Calculated properties

vdW-DF3-opt2 gives the point defect Pb_Sn in stannic sulfide in I41/amd (1 of 8 replaced) a substitution energy of 1.3 eV. DFT-r2SCAN predicts that a (111)-oriented surface of Pd6Ag2B in Fm-3m (slab thickness = 4.6 Å) has a work function of 4.9 eV. PET-OMat-S (machine-learned potential) predicts that AgCuAl3 in I4mm has a volume of 15 Å³/atom. PBEsol+DMFT predicts that a (001)-oriented surface of Ir2Co5 in C2/m (slab thickness = 16.8 Å) has a largest lasting moment of a d shell in the paramagnet of 1.147 μB, a largest instantaneous moment of a d shell of 1.773 μB and a mass enhancement of the quasiparticles of 2.029. DFT (LDA) gives the (110) surface of RbHgF2Br in P21/m (3.9 Å film) an ionization energy of 6.8 eV. DFT-r2SCAN gives a (100)-oriented surface of PbCd4Te5 in Imm2 (slab thickness = 9.2 Å) a surface energy of 0.2 J/m2. DFT-r2SCAN predicts that a (100)-oriented surface of HfWO4 in P4/nmm (slab thickness = 3.5 Å) (remark: doubtful: the cells may differ in a second way, such as a distortion that only some of them made, so their differences needn't come from the stated change) has a calculated band gap of 0.3 eV. DFT-PBEsol predicts that Pt7Pd2 in P-31m has a density of states within about 0.2 eV of the Fermi level of 1.837 states/eV per atom, a shear modulus (Hill average) of 69.83 GPa, a Young's modulus (Hill average) of 192.9 GPa, an elastic constant C11 of 378.9 GPa, an elastic constant C12 of 228.7 GPa and an elastic constant C13 of 209.3 GPa. rVV10 predicts that a (11-20)-oriented surface of Mg2Pb3S3Se2 in R3m (slab thickness = 8.1 Å) (remark: doubtful: the cells may differ in a second way, such as a distortion that only some of them made, so their differences needn't come from the stated change) has an electron affinity of 3.5 eV. MVS predicts that a (010)-oriented surface of Sr2HfTe4 in Pbam (slab thickness = 13.1 Å) has a calculated band gap of 1.4 eV. DFT-PBEsol predicts that IrCo3Ni2 in P3m1 has an energy of formation of 0.1 eV/atom. r2SCAN+SOC predicts that TiAu4 in C2/m has a density of states within about 0.4 eV of the Fermi level of 0.685 states/eV per atom.